We ran DFT-r2SCAN on Mn3Ni24Ge5 (No. 221) and found that its largest site-resolved magnetic moment is 3.57 Bohr magnetons, its μ0M is 0.66 T, its modulus of the electron spin polarization P(EF) is 34 % and its magnetic energy difference ΔE = E_other − EFM (lowest-energy other order) is 171 meV per magnetic atom.
We ran r²SCAN+U on CaYNiF7 (No. 186) and found that its formation energy from the elements is -3.58 eV per atom.
We ran DFT-r2SCAN on LaTiAg6 (No. 160) (remark: the magnetic order is undecided) and found that its largest site-resolved magnetic moment is 1.08 Bohr magnetons, its μ0M is 0.00 T, its modulus of the electron spin polarization P(EF) is 0.00 % and its magnetic energy difference ΔE = E_other − EFM (lowest-energy other order) is -2 meV per magnetic atom.
When Ag2Mg2SiO5 (Ama2) is calculated with DFT-r2SCAN, the total magnetic moment per atom is 0.00 Bohr magnetons per atom.
We ran DFT-r2SCAN on Sn2GeSi (Cm) and found that its formation energy from the elements is 0.07 eV per atom.
When MnO (Pca21) is calculated with r²SCAN+U, the resultant moment per magnetic site with spin orientations relaxed is 0.00 Bohr magnetons.
When V4ZnSi3 (No. 140) is calculated with DFT-r2SCAN, the energy above the convex hull of competing phases is 182 meV/atom, the E_coh is 4.61 eV per atom and the total density of states (TDOS) at EF is 0.68 per eV per atom.
In experiments on MoSi2 (I4/mmm), the shear modulus is 164.8 GPa (tetragonal, sample density 5.991 g/cm3, about 96% dense) and the Young's modulus is 407 GPa (ceramic, 5% porosity). We ran DFT-r2SCAN on α-molybdenum disilicide and found that its modulus of rigidity is 196.3 GPa and its elastic modulus is 454 GPa.
We ran DFT-r2SCAN on Sr4SnO5 (No. 2) and found that its formation energy from the elements is -2.60 eV per atom.
When Ag3GaI6 (No. 5) is calculated with derived from r²SCAN and from the RPA on the volume (on r²SCAN's orbitals), the relative contraction on going to the RPA is 5.2 %.
When CuTiO3 (Cc) is calculated with r²SCAN+U, the B0 is 156 GPa.
We ran DFT-r2SCAN on the (0001) surface of Li2NiMo3N6 (P63/mcm) and found that its work function Φ is 3.29 eV.